Simulation summary

a Ba2Pt4InSn(10-10) slab (P-3m1) (4.0 Å film) was studied in r2SCAN+SOC, where its surface energy equals 1.1 J/m².

Within SevenNet-0 (machine-learned potential), the (010) surface of BaMnF4 (Cmc21) (22.6 Å film) (remark: not the ground state) is found to have a surface energy of 0.3 J/m².

Within HSE, a Pb3S2Br2(110) slab (C2/m) (8.0 Å film) is found to have a surface energy of 0.2 J/m².

The (110) surface of BSi2As (I-42d) (3.6 Å film) was studied in GGA-PBEsol, where its surface energy equals 1.3 J/m².